clean Cu(100), C atom (bonded to 3 H and C) of intact adsorbed EtOH, adsorbate coverage of 0.99 per nm² by RPBE ΔSCF on r2SCAN+rVV10 geometries (remark: the hole is probably overscreened in this small cell) => E$_B$(C 1s) (E$_F$ = 0, calibrated to one experimental line) 285.07 eV
Ti-substituted Pca2₁ HfO$_2$, 12.5% of cation sites, film orientation (001), -2% biaxial strain, Hf$_{28}$Ti$_4$O$_{64}$ simulation cell, one quasi-random structure by r2SCAN+rVV10 => Born effective charge Z* of Ti (average) 5.19 e, Born effective charge Z* of Hf (average) 5.26 e, Born effective charge Z* of O (average) -2.63 e
Au (Fm-3m), averaged over orientations, single crystal with fully diffuse surfaces by r2SCAN + a Boltzmann size-effect model => thin-film resistivity at 295 K and 5 nm thickness 10.0 μΩ cm, thin-film resistivity at 295 K and 10 nm thickness 6.69 μΩ cm, thin-film resistivity at 295 K and 20 nm thickness 4.82 μΩ cm, thin-film resistivity at 295 K and 50 nm thickness 3.60 μΩ cm
zinc-blende GaAs (F-43m), interstitial Ir, net spin 2 μB at charge +1 and 1 μB at charge 0, in a metastable form at charge +1 by HSE06 (remark: the spin is unsure; other motions may carry the capture; such barriers missed their lab check, and real ones can be far lower) => Marcus barrier for electron capture in charge state +1 0.45 eV
a (001) superlattice of rutile TiO2 and ZrO2, 3 and 3 cation planes in turn, stress-free, space group Amm2, the ideal rutile cell's axes a ≤ b, single domain at 0 K and fixed strain by PBEsol (remark: the same calculation in r2SCAN+rVV10 missed its lab check; the cell is polar, so this may be a frozen ferroelectric's response; undoped rutile TiO2 comes out much too soft) => lowest principal static k-value 47.2, intermediate principal static dielectric constant 83.3, maximum principal static relative permittivity 1050
amorphous In-Ga-Zn-O (In:Ga:Zn = 10:1:1), O atom (bonded to 2 In and 1 Ga; 3.73 Å from the defect) at interstitial H (charge -1; as a hydroxyl; nearest metals In at 2.4 Å, In at 2.5 Å, In at 2.6 Å, In at 2.9 Å and In at 3.1 Å) by HSE06 on r2SCAN geometries (remark: such values missed their lab check; a learned potential made the glass; it may ionize in a larger cell; metals trap two of the electrons, and in HSE06 such forms are almost never as stable as charge +1) => C_Q(¹⁷O) 4.89 MHz
the aqueous cleavage of the Ge-O bond of Ge(OH)3-OGe(OH)3 (a cluster model of GeO2) by HF, 3 further explicit waters, etchant at 1 mol/L, associative path by ωB97M-V/C-PCM//B3LYP-D4 (remark: this method missed its lab check) => relative Gibbs energy of the pre-reactive complex (25 °C, separated reactants as zero) 14.6 kJ mol⁻¹, Gibbs free energy of the first transition state (Ge-F bond formation) relative to the separated reactants at 25 °C 34.0 kJ mol⁻¹, ΔG(INT1, adduct) at 25 °C relative to separated reactants 21.3 kJ mol⁻¹, Gibbs free energy of the second intermediate (adduct) relative to the separated reactants at 25 °C 1.8 kJ mol⁻¹, ΔG‡ for Ge-O bond cleavage via TS3 measured from the separated reactants at 25 °C 15.1 kJ mol⁻¹, Gibbs free energy change from the separated reactants to the product complex at 25 °C 9.4 kJ mol⁻¹
substitutional nitrogen impurity (N_O) in an amorphous oxide of In and Zn in the atomic ratio 1:2, at an O site with original bond lengths of 1.92, 1.99 and 2.06 Å (Zn–O) and 2.28 Å (In–O) by r2SCAN (remark: a learned potential made the glass; not checked against measurements, and a related check on crystals missed; the RPA puts such levels lower in energy; one site in one model) => E$_{CBM}$ - E(+/−) 0.07 eV